First-principles data

When the hcp nickel(10-10) surface (space group P6_3/mmc, No. 194) (4.3 Å thick) is calculated with EAM (force field), the surface energy is 1.8 J/m2. As measured, Ni (Fm-3m) has a mean surface energy of 2.28 J/m² (crystal-vapor).

We ran MACE-MPA-0 (machine-learned potential) on the TaW2Mo3(0 1 0) surface (space group Cmm2, No. 35) (9.0 Å thick) and found that its surface energy is 2.9 J/m2.

When the ordered Zr0.2Ti0.8N(0 0 1) surface (space group I4/m, No. 87) (4.3 Å thick) is calculated with GGA-PBEsol, the surface energy is 1.5 J/m2.

When the InGaO3 II(10-10) surface (8.6 Å thick) is calculated with PBEsol+D3(BJ) (remark: doubtful: it includes the strain energy of another functional's geometry), the surface energy is 1.5 J/m2.

When the LaNi2Si(11-20) surface (space group R-3m, No. 166) (8.0 Å thick) is calculated with GGA-PBEsol, the surface energy is 1.6 J/m2.

When the ordered Si0.5Ge0.5O2(1 0 0) surface (space group P2_1, No. 4) (4.4 Å thick) is calculated with vdW-DF (remark: doubtful: it includes the strain energy of another functional's geometry), the surface energy is 0.6 J/m2.

We ran LDA on the MgAg(11-20) surface (space group R-3m, No. 166) (4.5 Å thick) and found that its surface energy is 1.0 J/m2.

We ran PET-OMat-S (machine-learned potential) on the Co2Al3(1 0 0) surface (space group C2/m, No. 12) (7.4 Å thick) (remark: doubtful: the cells may differ in a second way, such as a distortion that only some of them made, so their differences needn't come from the stated change) and found that its surface energy is 0.9 J/m2.

When the (010) surface of Ta2MoCN2 (space group Amm2) (13.6 Å film) is calculated with GGA-PBEsol, the surface energy is 3.6 J/m2.

We ran GGA-PBE on the hexagonal close-packed aluminum(0001) surface (4.7 Å thick) and found that its surface energy is 0.8 J/m2. Experiment gives Al (fcc, Fm-3m) a mean surface energy of 1.1 J/m².

We ran non-SCC DFTB (tight binding) on the (0 1 0) surface plane of silica (SiO2) (space group Cc, No. 9) (4.4 Å thick) and found that its surface energy is 0.7 J/m2. In experiments on SiO2 (phase not stated), the mean surface energy is 0.287 J/m² (surface free energy in vacuo).

We ran RPBE on the (110) surface of Heusler MnNi2Sb (space group Fm-3m) (4.2 Å film) and found that its surface energy is 1.1 J/m2.